Simulation summary

| Crystal | Space group | Case | Functional | Remark | Result |
|---|---|---|---|---|---|
| Ge1 S1 Se1 | No. 10 | - | optB88-vdW | doubtful | DOS near EF (about ±0.2 eV) 0.145 states/eV per atom |
| Mo1 Ni1 P2 | No. 194 | under uniaxial strain of +2.4% in the [0001] direction | GGA-PBE | - | DOS near EF (about ±0.2 eV) 0.310 states/eV per atom; strain energy 5.855 meV atom⁻¹; uniaxial stress (tension positive) 5.485 GPa |
| calcium | No. 229 | - | GGA-PBEsol | - | DOS near EF (about ±0.2 eV) 1.581 states/eV per atom; mean Fermi speed 3.156 10⁵ m/s |
| Fe1 Li2 Mn1 O4 | No. 119 | under uniaxial strain of -2% in the [110] direction | GGA-PBE | doubtful | DOS near EF (about ±0.2 eV) 0.490 states/eV per atom; electron spin polarization in an energy window around EF -46.39 %; maximum site-projected spin moment 3.695 μB; strain energy 2.913 meV atom⁻¹ |
| C1 N1 Ti2 | No. 25 | under uniaxial strain of +1.6% in the [010] direction | GGA-PBE | - | DOS near EF (about ±0.2 eV) 0.738 states/eV per atom; mean Fermi speed 2.258 10⁵ m/s; strain energy 3.189 meV atom⁻¹; uniaxial stress (tension positive) 5.953 GPa |
| niobium disulphide | - | two-dimensional crystal | revPBE | - | DOS near EF (about ±0.2 eV) 0.908 states/eV per atom; average in-plane Young's modulus of the sheet 86.87 N/m |
| C5 W1 Zr4 | No. 166 | under biaxial strain of +1% in the (0001) plane | LAK | - | DOS near EF (about ±0.2 eV) 0.203 states/eV per atom |
| Ba2 O6 Ta1 Ti1 | No. 123 | - | LDA | - | DOS near EF (about ±0.2 eV) 0.213 states/eV per atom |